1. formation of the BH2⁻ product ion from gas-phase BH2(CO)⁻ by CO loss: ωB97M-V//ωB97X-D3(BJ) (remark: not checked against measurements; a ground state's spin is unsure) dissociation energy at 0 K 3.13 eV
2. free-standing (011) slab of polar orthorhombic (Pca21) HfO2 with 8 cation layers, c-axis polarization, substitution of 2 F for one O on both sides of the slab (1 per side, cell area 37 Å²): LDA on r2SCAN+rVV10 geometries (remark: not checked against measurements; includes the effect of the field from its faces' net charge; it may have no barrier to the lower form; only metastable) excess energy per surface area (mean of both faces, relative to the crystal and free HF and H2O at 0 K) 0.684 J/m², energy relative to the bulk monoclinic (P21/c) phase and free HF and H2O at 0 K 246.8 meV per cation
3. SiHBr_ads on tungsten (110): optB88-vdW//rev-vdW-DF2 (remark: the same calculation in rev-vdW-DF2 missed its lab check) formation energy (against SiH4(g), HBr(g) and H2(g)) -2.74 eV
4. isolated neutral Sc–Ga atom pair, lowest-energy electronic solution found, head-on encounter, energy as ECM: scalar-relativistic Hartree-Fock (remark: not checked against measurements) distance of closest approach (at 1 eV) 2.199 Å, distance of closest approach (at 3 eV) 1.956 Å, distance of closest approach (at 10 eV) 1.631 Å, distance of closest approach (at 30 eV) 1.314 Å, distance of closest approach (at 100 eV) 1.003 Å, distance of closest approach (at 300 eV) 0.741 Å
5. tetragonal BaTiO3, point defect Sb_{Ba}: G0W0@r2SCAN + r2SCAN relaxation energies (remark: the perfect host is probably unstable at 0 K; the host's gap is unsure; not converged with the cell's size; not checked against measurements) transition level above valence band (+3/+1) 0.38 eV
6. clean Ru(0001), surface Ru atom (bonded to H and 9 Ru, and to C and Hf of the adsorbate; 0.1 Å above the adsorbate-free surface's top heavy atom) beside reacted Hf(MeCp)2Me(OMe) (split into C13H17HfO (on Ru) and CH3 (on Ru)), at a coverage of 0.63/nm²: r2SCAN on r2SCAN+rVV10 geometries (remark: other products may be lower) Bader charge of Ru (ground state) -0.01 e, Bader charge of Ru (with the core hole, counting its charge) -0.28 e
7. clean Mo(110), O atom (bonded to 3 Mo of the surface) of the adsorbed product of the step OH* → O* + H* (earlier: OH is adsorbed alone), at a coverage of 0.89/nm²: r2SCAN on r2SCAN+rVV10 geometries (remark: the product may have lower forms) Bader charge of O (ground state) -1.11 e, Bader charge of O (with the core hole, counting its charge) -0.77 e, adsorbate's gain of Bader electrons with the core hole (which overstates the charge transfer) 0.65
8. polar Pca2₁ orthorhombic Hf0.5Zr0.5O2, one Hf16Zr16O64 quasi-random supercell as a single-domain (011) film, equibiaxial strain of +1%, Voigt axes set with 1 on the long axis and 3 on the polarization vector counted from the fluorite structure: r2SCAN+rVV10 clamped-ion piezoelectric constant e33 0.63 C/m², internal-strain part of the piezoelectric constant e33 -2.21 C/m², clamped-ion elastic constant C33 427 GPa
9. transition structure for NiHI(PF3)3 formation from Ni(PF3)3 and HI by gas-phase oxidative addition, singlet pathway, elementary step 2 of 2: ωB97X-D3(BJ) I-H distance (bond that the reaction breaks) 2.04 Å, I-H Mayer bond order (bond that the reaction breaks) 0.31, Ni-I distance (bond that the reaction forms) 2.51 Å, Ni-I Mayer bond order (bond that the reaction forms) 0.77, Ni-H distance (bond that the reaction forms) 1.49 Å, Ni-H Mayer bond order (bond that the reaction forms) 0.55
10. an intermediate of the gas-phase ligand exchange Nb(CH3)3Cl2 + BH3 → NbH(CH3)3Cl + BH2Cl, singlet, with both the old and the new bonds: PW6B95-D3(BJ)//ωB97X-D3(BJ) (remark: not checked against measurements) enthalpy at 298 K relative to the separated reactants -96.5 kJ/mol
11. amorphous indium gallium zinc oxide with an atomic ratio of In:Ga:Zn = 5:1:3, O atom (bonded to 2 In and 1 Zn; to 2 In and 2 Zn without the defect; 3.71 Å from the defect) at interstitial H (charge -1; as a hydroxyl; nearest metals In at 2.5 Å, In at 2.6 Å, In at 2.6 Å, In at 2.7 Å and Zn at 3.4 Å): HSE06 on r2SCAN geometries (remark: such values missed their lab check; a learned potential made the glass; it may ionize in a larger cell; metals trap two of the electrons, and in HSE06 such forms are almost never as stable as charge +1; includes a lasting rearrangement of the glass) quadrupole coupling C_Q of ¹⁷O 3.87 MHz
12. TiC in #225, bound H–vacancy pair, with the vacancy on the Ti site,, 5 Ti neighboring H, off-lattice displacement of host C, counting the cost of forming the vacancy, H and Ti chemical potentials from gas-phase H2 and elemental Ti: PBEsol on rescaled r2SCAN geometries (remark: not checked against measurements) solution energy (without zero-point energy) 4.92 eV, solution energy (with zero-point energy from r2SCAN) 4.96 eV
13. PF* → F* + P* on Ni-terminated δ-Ni2Si(100) (b < a < c setting): RPBE//rev-vdW-DF2 (remark: not checked against measurements; the surface itself rearranges) reaction energy (each species adsorbed separately) -0.67 eV
14. the reaction SiFI2* → SiI2* + F* on Si-terminated C49-TiSi2(021) (axes a < c < b): optB88-vdW//rev-vdW-DF2 (remark: the same calculation in rev-vdW-DF2 missed its lab check; the surface itself rearranges; only an estimate, as no saddle converged) activation barrier from the adsorbed reactant 0.61 eV
15. GaAs in #216, Sb_Ga at the (111) intrinsic stacking fault, charge q = 0, vs. the same site in the bulk crystal: PBEsol on rescaled r2SCAN geometries (VASP) (remark: not checked against measurements) site energy (0.4 Å from the fault's middle towards the cation face, in hexagonal stacking) -0.252 eV, site energy (2.9 Å from the fault's middle towards the anion face, in hexagonal stacking) -0.051 eV
16. HCl on freestanding 1L-WS2, non-dissociative adsorption, θ = 0.72 nm⁻²: HSE06-D3//r2SCAN+rVV10 (remark: not checked against measurements) adsorption energy (negative if bound) -0.24 eV
17. Sr/Zr co-substituted wurtzite AlN with cation-site fractions of 12.5% Sr and 12.5% Zr, zero pressure, one Al36Sr6Zr6N48 SQS, single-domain state: r2SCAN+rVV10 (remark: this method missed its lab check) piezoelectric constant d33 8.5 pm/V, piezoelectric constant d31 -3.8 pm/V, piezoelectric constant d15 -4.5 pm/V, piezoelectric constant d33,f of a clamped film (along c) 5.34 pm/V
18. rearranged form of α-cristobalite SiO2(101) with NH2, after replacing 4.9 NH2 per nm² by Cl, removal of one surface atom as SiCl4(g), 1.63 nm² supercell: rev-vdW-DF2//r2SCAN+rVV10 (remark: not checked against measurements; an upper bound; the surface is metastable, as it has a lower form) removal energy (at the easiest site found, with any ligands taken from the surface) 12.37 eV
19. amorphous indium gallium zinc oxide with an atomic ratio of In:Ga:Zn = 10:1:1, Zn atom (bonded to 5 O at 1.90 to 2.46 Å), defect-free, melt-quenched sample 1: DFT (r2SCAN) (remark: such values missed their lab check; a learned potential made the glass; the sign means little, as η is near 1) quadrupole coupling C_Q of ⁶⁷Zn 21.9 MHz, field-gradient asymmetry η 0.90
20. SiH3SiHSiH3(ads) on CoSi2(111) with Si termination: rev-vdW-DF2 (remark: a bond is so stretched that an adsorbate may be little more than its pieces; some starts fell apart, so it may be short-lived) net Bader charge on the adsorbate -0.16 e, work function change on adsorption (one adsorbate per 1.12 nm²) -0.30 eV, highest harmonic wavenumber of the adsorbate 2160 cm-1
21. bond scission in adsorbed SiCl3OC(CH3)(CHC(CH3)(O)) yielding the adsorbates SiCl2OC(CH3)(CHC(CH3)(O)) and Cl on the Si-terminated (011) facet of PtSi (cell edges b < a < c): optB88-vdW//rev-vdW-DF2 (remark: the same calculation in rev-vdW-DF2 missed its lab check; a lower, chelated state may have been missed) activation barrier from the adsorbed reactant 0.90 eV
22. tetragonal P42/nmc ZrO2 with Er substituting 12.5% of the cation sites and charge-compensating vacancies on 3.12% of the O sites, cell and ions relaxed to zero stress, single Zr28Er4O62 SQS cell: r2SCAN+rVV10 (remark: this method missed its lab check; a more distorted form of the stress-free polar phase is lower) energy relative to the polar Pca21 phase -51.6 meV per formula unit
23. near-interfacial O_i defect in an a-Al2O3/a-InGaZn4O7 stack, 2.5 Å into the amorphous InGaZn4O7 from interface 2, bonded to 3 In at charge 0, bonded to 3 In at charge -2, Fermi level at the VBM of amorphous InGaZn4O7, against O2 molecules: HISS (remark: one site in one model; the defect moves or rebonds away from this site; not checked against measurements) formation energy (charge 0) 0.63 eV
24. tetragonal P42/nmc HfO2 with Zn substituting 9.38% of the cation sites and charge-compensating vacancies on 4.69% of the O sites, cell and ions relaxed to zero stress, single Hf29Zn3O61 SQS cell: r2SCAN+rVV10 (remark: not checked against measurements; the tetragonal cell is distorted, and is tetragonal only on average) computed band gap (counting any defect levels) 4.56 eV
25. wurtzite AlN in #186, O_{N}–S_{N} center, charge 0, atom: S with 4 Al at 2.19 to 2.37 Å and 1 O at 2.71 Å, part of the defect: PBEsol ΔSCF on r2SCAN geometries (remark: such values missed their lab check, which had only other elements) core-level S 2p binding-energy shift (relative to S on N's site at charge +1) -0.78 eV
26. w-Zn0.67Mg0.33O:Sr with Sr at 4.17% of cation sites, zero pressure, one Zn30Mg16Sr2O48 SQS, single-domain state: DFT-LDA (remark: not checked against measurements) piezoelectric constant e33 1.53 C/m², piezoelectric constant e31 -0.66 C/m², piezoelectric constant e15 -0.49 C/m², piezoelectric constant e31,f of a clamped film -1.57 C/m²
27. the reaction SiFI2* → SiFI* + I* on Co/Si-terminated CoSi(100): harmonic transition-state theory on optB88-vdW//rev-vdW-DF2 (remark: the same calculation in rev-vdW-DF2 missed its lab check on barriers) log10 of the forward rate constant in s⁻¹ (200 °C) 10.1, log10 of the forward rate constant in s⁻¹ (300 °C) 10.6, log10 of the forward rate constant in s⁻¹ (400 °C) 10.9, log10 of the backward rate constant in s⁻¹ (300 °C, per site at unit coverages) 11.6
28. bare tetragonal W2N(001), of the β-Mo2N type, RuO4 adsorbed, 1.46 nm² supercell, gas pressure 10 Pa: transition-state theory on rev-vdW-DF2//r2SCAN+rVV10 (remark: not checked against measurements; its electronic state is in doubt; the slab has a lower form) log10 of the equilibrium fractional coverage by the intact molecule, ignoring reactions (250 °C) 0.0
29. a-HfO2/a-SiO2 stack, Si atom (bonded to 1 H at 1.59 Å and 4 O at 1.64 to 1.81 Å; bonded to the added H; 2.4 Å into the amorphous SiO2 from the interface) at interstitial H (charge -1; 0.9 Å into the amorphous SiO2 from the interface) in a stack: hybrid DFT (HSE06) (remark: one small model of the interface) intrinsic-atomic-orbital (IAO) charge of Si (ground state) 1.65 e
30. gaseous TaO2, name: tantalum dioxide: ωB97M-V without VV10//ωB97X-D3(BJ) (remark: not checked against measurements) mean static electronic polarizability 9.81 Å³
31. β-Si3N4 in P63/m, interstitial Rh, net spin 1 μB at charge -2 and 0 μB at charge -3: HISS (remark: one charge is never the lowest (negative U); the same atoms are lower as another defect; this method missed its lab check) transition level above valence band (-2/-3) 5.04 eV, transition level below conduction band (-2/-3) 1.58 eV
32. W on Ga's site with added F near the interface of amorphous SiO2 on amorphous InGaZnO4 (model 2), 6.8 Å into the amorphous InGaZnO4 from interface 1: DFT (r2SCAN) (remark: one site in one model; includes a wider rearrangement of the stack; not checked against measurements) passivation reaction energy (negative if exothermic) exchanging atoms with F2 molecules (Fermi level at mid-gap of amorphous InGaZnO4) -2.55 eV, passivation reaction energy (negative if exothermic) from HF, releasing 1/2 H2 (Fermi level at mid-gap of amorphous InGaZnO4) 0.27 eV